First-principles data

Mg2Hg2TeSe3 (Fmm2) / HSE06 / mean separation ⟨d⟩ between selenium and its 4 closest neighbors: 2.639 Å
tetragonal In2SnS (No. 122) / mBEEF / E_f: -0.25 eV atom⁻¹
rhombohedral CaPdZnGe (No. 160) / PBEsol / lowest ω_opt(Γ) (< 0 if imaginary): 69.62 cm⁻¹ / phonon-limited basal-plane resistivity at room temperature: 32.36 μΩ·cm / phonon contribution to the c-axis resistivity at room temperature: 57.93 μΩ·cm / λe-ph: 0.756 / 300 K electron mean free path: 4.033 nm
orthorhombic Y6Zn3AlGa2 (No. 71), uniaxial ε_[001] = +3.6%, ε⊥ = 0 / vdW-DF-cx / mean density of states in a window of roughly ±0.4 eV centred on EF: 0.657 states/eV per atom
GeSiC (Imm2), -1.5% uniaxial strain along [100] / GFN1-xTB (tight binding) / lowest ω_opt(Γ) (< 0 if imaginary): 91.70 cm⁻¹
hexagonal CsNdS2 (No. 194), P = 2 GPa / PET-OMat-S (machine-learned potential) / atomic volume: 30.1 A^3/atom
orthorhombic ZnSbI (No. 63) / LDA (remark: without LO-TO splitting) / maximum zone-center phonon frequency (no LO-TO splitting): 236 cm⁻¹
WTiSi3C5 (P3m1), -1.6% uniaxial strain along [11-20] / SevenNet-l3i5 (machine-learned potential) / atomic volume: 11.4 A^3/atom
stannite Cu2ZnSiTe4 (I-42m), at 3 GPa / HSE06 / computed bandgap: 1.17 eV [observed: Cu2ZnSiTe4 (tetragonal, I-42m) at ambient pressure: band gap 1.47 eV]
tetragonal LiCuHgPbTe4 (No. 82) / r2SCAN / E_f: -0.34 eV atom⁻¹
Cs2PuCl6 (P-3m1), +1.6% biaxial strain in the (11-20) plane / PBEsol / magnetic moment per atom: 0.44 Bohr magnetons per atom
orthorhombic Ag2AsS3 (No. 44) / SG4 / E_f: -0.03 eV atom⁻¹